{"compound": "α-BFO", "system": "under +3.6% shear between [0001] and [11-20]", "method": "r2SCAN", "remark": "doubtful", "directional harmonic mean hole mass ⟨1/mh*⟩⁻¹ [m_0]": 1.817}
{"compound": "Hg5ZnS2Te4", "space_group": "P3m1", "method": "SOGGA", "formation energy [eV/atom]": -0.16}